Calculated properties

[DFT-PBEsol] Zn4RhNi (I4/mmm): ⟨ρλ⟩ (orientational average) = 10.89 10⁻¹⁶ Ω m², ρ0λ within the basal plane = 9.229 10⁻¹⁶ Ω m², bulk resistivity × MFP, c direction = 17.04 10⁻¹⁶ Ω m², ν (Hill average) = 0.310
[DFT-PBEsol] strontium disulfide (SrS2) (I4/mcm, No. 140), at 3 GPa: volume per atom = 22.0 Å3/atom
[optB86b-vdW] SbGa3Se4S2 (Cm, No. 8) (remark: doubtful: it includes the strain energy of another functional's geometry): heat of formation = -0.47 eV/atom
[HSE12] CuAlSiSe4 (I-4, No. 82): lowest optical phonon frequency at Γ (imaginary shown as negative) = 74.33 cm-1
[MS2] IrInS (Pmn2_1, No. 31): volume per atom = 18.1 Å3/atom
[rVV10] MoVSe4 (P-6m2, No. 187): lowest optical phonon frequency at Γ (imaginary shown as negative) = 22.96 cm-1
[r²SCAN+D3(BJ)] COS (R3m), at 1.5 GPa: calculated smallest valence-to-conduction band gap at the same k-point = 4.954 eV
[PET-MAD-S 1.6 (machine-learned potential)] V3InC2 (P63/mmc): volume per atom = 11.8 Å3/atom